Calculated properties

V2Mn3 (#139)
functional: AM05
ΔEf: -0.2 eV/atom

Hg2SSe (I-42d)
functional: PET-OMat-S (machine-learned potential)
ΔEf: -0.2 eV/atom

TaSi5Mo2Ru4 (I4/mmm)
functional: DFT-r2SCAN
ΔEf: -0.4 eV/atom

Sn3PbSe2Te2 (#42)
functional: PET-OMat-S (machine-learned potential)
ΔEf: -0.4 eV/atom

Ca2PtO4 (Cmmm)
functional: r2SCAN+D3(BJ)-ATM
ΔEf: -2.2 eV/atom

Sb4S5 (#4)
functional: r2SCAN+D3(BJ)-ATM
ΔEf: -0.2 eV/atom

LaPt3B (P4mm)
functional: DFT-r2SCAN
ΔEf: -1.0 eV/atom

akimotoite (MgSiO3)
functional: DFT (LDA)
ΔEf: -3.1 eV/atom
experiment: formation enthalpy -1490 kJ/mol (ilmenite, 298 K)

Pd6HfSn (#225)
functional: TM
ΔEf: -0.7 eV/atom

Ag2CdGeS4 (#121)
functional: PET-MAD-S 1.6+D3(BJ) (machine-learned potential)
ΔEf: -0.5 eV/atom

Ba4Mg2PdAuSn4 (#44)
functional: DFT-HSE06
ΔEf: -0.6 eV/atom

InGa2AsSb2 (#8)
functional: DFT-HSE06
remark: doubtful: it includes the strain energy of another functional's geometry
ΔEf: -0.3 eV/atom

ordered SeIBr0.25Cl0.75 (#1)
functional: HSE06+D3(BJ)
ΔEf: -0.3 eV/atom

Ga3BN2P2 (#6)
functional: optB86b-vdW
remark: doubtful: it includes the strain energy of another functional's geometry
ΔEf: -0.3 eV/atom

TiAu2Cd (#225)
functional: DFT-r2SCAN
ΔEf: -0.3 eV/atom

In4GaP5 (I-4)
functional: DFT-PBEsol
ΔEf: -0.2 eV/atom